Formula & Symmetry & System & Functional & Remark & Result \\
\hline
indium zinc oxide (amorphous, 2 In per 1 Zn) & - & O atom (bonded to 4 In at 2.07 to 2.33 Å), defect-free, melt-quenched sample 6 & r²SCAN with semicore states & such values missed their lab check; a learned potential made the glass & ¹⁷O quadrupole coupling constant (C_Q) -2.63 MHz \\
a single V adatom on monolayer MoSe2 & - & - & transition-state theory on HSE06//r²SCAN+rVV10 with r²SCAN+rVV10's prefactor & the same calculation in r2SCAN+rVV10 missed its lab check on barriers & k$_{hop}$ per path along the easiest direction (T = 25 °C) 3.3e+06 s⁻¹; k$_{hop}$ per path along the easiest direction (T = 100 °C) 6.5e+07 s⁻¹; k$_{hop}$ per path along the easiest direction (T = 250 °C) 1.9e+09 s⁻¹; k$_{hop}$ per path along the easiest direction (T = 400 °C) 1.3e+10 s⁻¹ \\
monoclinic ZrO2 & P21/c & interstitial C, net spin 1 μB at charge +3 and 0 μB at charge +2, in a metastable form at charge +2 & DD-r²SCAN + one-dimensional multiphonon theory with HSE06 coupling & one charge is never the lowest (negative U); other routes probably dominate; such values missed their lab check badly, and real capture can be far faster & electron capture cross section by direct multiphonon emission at room temperature for the defect in charge state +3 4.1e-16 cm² \\
ordered Ga$_{0.75}$Al$_{0.25}$P & P$\bar{4}$3m, cubic & Hf$_{Ga}$ defect, ordered alloy, chemical potentials referenced to the elemental phases & rev-vdW-DF2 with HSE06 band edges & not checked against measurements & formation energy (E$_F$ = E$_g$/2) 0.78 eV; thermodynamically stable charge state at E$_F$ = E$_{VBM}$ + E$_g$/2 1 e \\
reaction Ru(acac)(CO)2* → Ru(CO)2* + acac* on Al/Ru-terminated RuAl(110) & - & acac: acetylacetonate & harmonic transition-state theory on RPBE//rev-vdW-DF2 & DFT didn't follow the whole path & lg(k$_{fwd}$/s⁻¹) at 200 °C 1.7; lg(k$_{fwd}$/s⁻¹) at 300 °C 3.6; lg(k$_{fwd}$/s⁻¹) at 400 °C 4.9; log10 of the backward rate constant in site⁻¹ s⁻¹ at 300 °C and unit coverages 6.0 \\
Si–Si bond cleavage in the silicon cluster model SiH(OH)$_2$-SiH$_3$ by HF$_2$⁻ in the presence of NH$_4$⁺ in aqueous solution & - & 3 extra explicit H2O, [preassociated etchant] = 1 M, associative mechanism & PBE0-D3(BJ)/SMD//B3LYP-D4 & this method missed its lab check; the change with temperature is unreliable & log10 of the pseudo-first-order Eyring rate constant per bond in s⁻¹ at 80 °C and 1 mol/L preassociated etchant 2.5 \\
SiO$_2$(101) (α-cristobalite, 4.9 single silanols/nm²) & - & reaction O-H* + GeCl4 + pyridine → O-GeCl3* + pyridine·HCl (first ligand exchange), 1.63 nm² supercell & RPBE//r²SCAN+rVV10 & not checked against measurements & coadsorption energy of the two molecules before reaction (negative when bound) 0.13 eV; E(separated products) − E(separated reactants) 0.10 eV; reaction energy from separated reactants to separated products at the most favorable site found 0.11 eV; ΔE (separated reactants → adsorbed products, before desorption) 0.12 eV; ΔE for desorption of the volatile product -0.02 eV \\
surface step Ru(acac)2(CO)$_2$* → Ru(acac)2(CO)* + CO* on a slab of Ru(0001) carrying 15.7 preadsorbed Zn atoms per nm² & - & 1.59 nm² cell, acac: acetylacetonate & optB88-vdW//rev-vdW-DF2 & the same calculation in rev-vdW-DF2 missed its lab check on clean surfaces' barriers; it binds differently on the clean surface & transition-state energy relative to that on the clean surface, both referenced to the gas phase 3.74 eV \\
non-crystalline In–Ga–Zn oxide with [In]:[Ga]:[Zn] = 2:1:1 & - & O atom (bonded to 3 In and 1 Zn at 2.05 to 2.23 Å), defect-free, melt-quenched sample 8 & LAK on r²SCAN geometries & such values missed their lab check; a learned potential made the glass & ¹⁷O quadrupole coupling constant (C_Q) -1.87 MHz \\
formation of Sn(SiClF$_2$)Cl from SnCl$_2$ and SiF$_2$ via gas-phase insertion & - & - & ωB97X-D3(BJ) & - & Hirshfeld charge of the tin atom in the product 0.38 e; Hirshfeld charge of the silicon atom in the product 0.33 e \\
second transition state for Sc–N bond cleavage in Sc(OH)$_2$(H$_2$O)-NHSc(OH)$_2$(H$_2$O) (ScN cluster model) by H$_3$PO$_4$ in aqueous solution & - & 3 further explicit waters, etchant at 1 mol/L, a path on which the metal first binds the new group; at this point: Sc-N breaks and H transfer & ωB97M-V/SMD//B3LYP-D4 & - & Sc–N(leaving group) Wiberg bond index 0.13; q$_{IAO}$(central Sc) 1.39 e; leaving N atom charge (IAO) -0.99 e \\
clean Mo(110) surface & - & C atom (bonded to 3 H and C; one of 6 alike) of intact adsorbed SiH2(NHtBu)2, surface coverage 0.65 nm⁻² & PBEsol ΔSCF on r²SCAN+rVV10 geometries & its lab check passed, but had no case like this; at best metastable, as a reacted form is lower & C 1s core-level binding energy (CLBE, Fermi-level reference, aligned to one measured peak) 284.61 eV \\
InAs(110) surface without adsorbates & - & reaction H2Se(g) → SeH* + H* (dissociative adsorption; SeH goes to the In atom and H to the As atom) at two bonded surface atoms (bare In and bare As), 1.57 nm² surface cell & transition-state theory on rev-vdW-DF2//r²SCAN+rVV10 & r2SCAN+rVV10 missed its lab check on barriers & log10 of the reaction rate per free site in s⁻¹ from the gas at 1 Torr and 400 °C 2.0; log10 of the reaction rate per free site in s⁻¹ from the gas at 1 Torr and 550 °C 2.1; log10 of the reaction rate per free site in s⁻¹ from the gas at 1 Torr and 700 °C 2.2; log10(k/s⁻¹) from the adsorbed state at 400 °C 7.5; log10(k/s⁻¹) from the adsorbed state at 550 °C 8.5; log10(k/s⁻¹) from the adsorbed state at 700 °C 9.2 \\
indium zinc oxide (amorphous, 1 In per 1 Zn) & - & O atom (bonded to 3 In and 1 Zn; 3.59 Å from the defect) at interstitial H (charge +1; as a hydroxyl; nearest metals Zn at 2.5 Å, Zn at 2.6 Å, Zn at 2.6 Å, In at 2.6 Å and In at 2.8 Å) & r²SCAN & such values missed their lab check; a learned potential made the glass; the sign means little, as η is near 1 & ¹⁷O quadrupole coupling constant (C_Q) 2.34 MHz; EFG asymmetry parameter η 0.97 \\
unsupported ultrathin film of rutile-phase SnO$_2$ (P42/mnm) consisting of 4 cation planes parallel to (110) & - & 2 added O per 43 Å² on each face, bound as peroxide, 2×1 supercell & one-shot HSE06 on r²SCAN+rVV10 orbitals and geometries & not checked against measurements; the k-mesh can miss a band edge & electron affinity (EA) based on the bulk conduction band edge, averaged over the top and bottom surfaces 6.55 eV \\
wurtzite AlN with Zn on 16.7% of the cation sites and Zr on 16.7% of the cation sites & - & (0001) film at +2% biaxial strain, one quasi-random Al32Zn8Zr8N48 cell, lowest unconstrained path found for polarization reversal in 48 formula units & r²SCAN+rVV10 & - & transition-state cell volume normalised by the number of cation sites 23.28 Å3; axial ratio c/a of the saddle-point configuration 1.517; theoretical E$_g$ (at the transition state) 2.09 eV \\
interstitial-type O defect near the interface of an orthorhombic HfO$_2$(100) layer on non-crystalline SiO$_2$ & - & depth 0.5 Å in a-SiO$_2$ from interface 1, q = +1: 1 Hf and 1 O neighbours, q = -2: 1 Hf and 1 Si neighbours & HSE & one site in one model; a metastable level; this method missed its lab check & vertical transition level ε$_v$(+1 → 0) above the orthorhombic HfO$_2$ valence band maximum 3.78 eV; relaxation energy after the vertical transition from charge +1 to 0 1.69 eV; vertical transition level ε$_v$(0 → +1) above the orthorhombic HfO$_2$ valence band maximum 0.52 eV; relaxation energy after the vertical transition from charge 0 to +1 1.56 eV; ΔQ (+1/0) 3.0 amu^½ Å \\
IrSi & Pnma, orthorhombic & Ta$_{i}$ defect & optB86b-vdW on r²SCAN geometries & not checked against measurements; it pushes an atom of Ir off its site & solution energy of Ta relative to bulk Ta 1.98 eV \\
ordered Hf$_{0.5}$Zr$_{0.5}$O$_2$ & Pc, monoclinic & Al$_{Zr}$–Ti$_{Hf}$, polar orthorhombic phase, Hf and Zr in alternate (001) planes, charge 0, spin 1/2, about C1 symmetry, nucleus: O with 1 Al at 1.97 Å, 1 Hf at 2.31 Å and 1 Zr at 2.46 Å, with the most spin & r²SCAN on HSE06 geometries & a lower, rearranged state exists; in a test radical the isotropic part was over 25% off the all-electron value & isotropic hyperfine interaction with the oxygen-17 nucleus -96.6 MHz; anisotropic part b of the ¹⁷O hyperfine interaction (A∥ = a$_{iso}$ + 2b) -116 MHz \\
HfO$_2$ & Pca2$_1$, orthorhombic & Mg$_{Hf}$–Si$_{Hf}$, charge -1, spin 1/2, about C1 symmetry, nucleus: O with 1 Si at 1.75 Å and 1 Hf at 2.44 Å, with the most spin & HSE & this charge is never the stable one; the electron may be partly the host's own & ¹⁷O principal hyperfine coupling constant (smallest in magnitude) 65.0 MHz; intermediate-magnitude principal value of the ¹⁷O hyperfine tensor 65.7 MHz; principal component of A(¹⁷O) with the largest absolute value -281 MHz; core contribution to the ¹⁷O Fermi contact term 98.9 MHz \\
monoclinic As$_2$Se$_3$ & P2$_1$/c, monoclinic & Re$_{As}$ defect, 4e Wyckoff site, 3 Se neighbours, mean distance 2.43 Å & r²SCAN+rVV10 & - & d$_{min}$(Re–Se), q = 0 2.31 Å; displacement of Re from the lattice site in charge state 0 0.74 Å; d$_{min}$(Re–As), q = -1 2.41 Å; displacement of Re from the lattice site in charge state -1 0.72 Å; d$_{min}$(Re–As), q = -2 2.40 Å; displacement of Re from the lattice site in charge state -2 0.63 Å \\
HI on Rh(111) with 2.5 Me-amd nm⁻² preadsorbed & - & 1.57 nm² cell, Me-amd: N,N'-dimethylacetamidinate & r²SCAN+rVV10//rev-vdW-DF2 & the same calculation in rev-vdW-DF2 missed its lab check on clean surfaces; the slab's lower magnetic state isn't used & adsorption energy, with more negative values meaning stronger binding -0.91 eV \\
ordered AlSb$_{0.75}$As$_{0.25}$ & P$\bar{4}$3m, cubic & Mn$_{i}$ defect, ordered alloy & r²SCAN+rVV10 with HSE06 band edges & a lower state may be missing; spin-orbit coupling matters here, and is left out; less sure for a partly filled d or f shell & charge-state transition level (+1/+2) referenced to the VBM 0.83 eV; charge-state transition level (+1/+2) under the CBM 0.59 eV \\
product complex of the gas-phase reaction HfCp2Cl2 + Si(OSiH3)3 → HfCp2Cl + SiCl(OSiH3)3 & - & doublet; second reactant: a molecular model of an E′ centre, which is a threefold Si with an unpaired electron; surface modeled: silica & PBE0-D3(BJ)//ωB97X-D3(BJ) & not checked against measurements; strong spin-orbit coupling is left out & enthalpy change from the free reactants at 298 K -77.5 kJ mol⁻¹ \\
amorphous Ga-Zn oxide (Ga:Zn = 5:1) & - & Ga atom (bonded to 4 O and 1 H; to 4 O without the defect; 1.74 Å from the defect) at an O vacancy with two H 2.7 and 4.2 Å away (charge +2; as one H on metal and a hydroxyl; the missing O was bonded to 3 Ga; the metals nearest to the vacant site are Ga at 2.0 Å, Ga at 2.1 Å, Ga at 2.4 Å, Ga at 2.8 Å and Ga at 3.4 Å) & r²SCAN & such values missed their lab check; a learned potential made the glass; the sign means little, as η is near 1 & NQCC C_Q for Ga-71 -17.6 MHz; EFG asymmetry parameter η 0.90 \\
Al$_7$BN$_8$ & Cm, monoclinic & Li$_{i}$ defect, ordered alloy, at the chemical-potential limit that minimizes the defect formation energy, μ_Li = -0.19 eV referenced to the element & r²SCAN with HSE06 band edges & a lower state may be missing; the host itself is unstable; the chemical potentials are unsure; not checked against measurements & defect formation energy ΔH$_D$,q (q = +1, E$_F$ = E$_V$) -1.76 eV; defect formation energy ΔH$_D$,q (q = 0, E$_F$ = E$_V$) 2.11 eV; formation energy (E$_F$ = E$_g$/2) 0.78 eV \\
bare Ge(100), with buckled dimers (p(2×2)) & - & band of the antisymmetric deformation of CH3 bonded to N (mixed with the umbrella of CH3 bonded to N; 16 modes per cell) at the reacting site after the step Hf(NMe2)4 → Hf(NMe2)3* + NMe2*, 1.3 nm² cell & rev-vdW-DF2 & the product may have lower forms & harmonic vibrational frequency (intensity-weighted average) 1417 cm-1 \\
the aqueous cleavage of the Ge-Si bond of Ge(SiH3)2(OH)-SiH3 (a cluster model of SiGe) by acid hydrolysis with H3O⁺ & - & 3 further explicit waters, etchant at 1 mol/L, an alternative to the lowest path found, dissociative path & ωB97M-V/C-PCM//B3LYP-D4 & this method missed its lab check; rough, as a constrained structure stands in for a saddle; probably too high, as the hydronium must stay beside the bond; ωB97M-V's barriers for Ge and SiGe are far above those from measured etch rates & largest free energy barrier at 25 °C measured from the reactants or any preceding minimum 195.5 kJ mol⁻¹ \\
clean anatase-TiO$_2$(101) slab & - & surface Ti atom (bonded to 5 O, and to O of the adsorbate; 0.8 Å below the adsorbate-free surface's top heavy atom) beside adsorbed atomic O, surface coverage 0.86 nm⁻² & r²SCAN on r²SCAN+rVV10 geometries & - & ground-state Bader charge of Ti 2.23 e; atoms-in-molecules (AIM) charge on Ti with the core vacancy present and its charge counted 2.02 e \\
hydroxylated alpha-phase Al$_2$O$_3$ (0001) with 15.3 × 10¹⁴ bridging OH groups per cm² & - & Ta atom (bonded to 4 N, and to O of the surface) of intact adsorbed Ta(NtBu)(NMe2)3, surface coverage 0.73 nm⁻² & r²SCAN on r²SCAN+rVV10 geometries & - & ground-state Bader charge of Ta 2.45 e; atoms-in-molecules (AIM) charge on Ta with the core vacancy present and its charge counted 2.20 e; adsorbate Bader electron gain in the core-hole state (overstates charge transfer) 0.15 \\
bulk solid ScF$_3$ & Pm-3m & etch reaction ScF3(s) + 2 NH3(g) → ScF(NH2)2(g) + 2 HF(g) & rev-vdW-DF2//r²SCAN+rVV10 & only r2SCAN+rVV10 has a lab check's verdict & overall reaction energy per atom removed 5.87 eV \\
TaN(100) (cubic, clean, distorted) & - & N atom (bonded to 2 C and Sn; N-C 1.45 Å, N-Sn 2.07 Å) of intact adsorbed Sn(NMe2)4, surface coverage 0.65 nm⁻² & r²SCAN on r²SCAN+rVV10 geometries & the thin slab distorts; the surface is metastable, as it has a lower form; at best metastable, as a reacted form is lower; the hole is probably overscreened in this small cell; a charge-transfer final state, so the main line may lie higher & atoms-in-molecules (AIM) charge on N with the core vacancy present and its charge counted -1.18 e; adsorbate Bader electron gain in the core-hole state (overstates charge transfer) 0.75 \\